Simulation summary

Q: What does LAK on r2SCAN geometries give for an O atom (bonded to 2 In and 1 Ga; 2.85 Å from the defect) at an O vacancy holding one H (charge +1; as H on metal; the missing O was bonded to 2 In and 1 Ga; nearest metals In at 2.0 Å, In at 2.2 Å, Ga at 2.9 Å, Ga at 3.1 Å and Zn at 3.2 Å) in low-density amorphous InGaZnO$_{4}$ (5.53 g/cm³) (remark: such values missed their lab check; a learned potential made the glass)?
A: The ¹⁷O quadrupolar coupling constant C_Q is 4.24 MHz.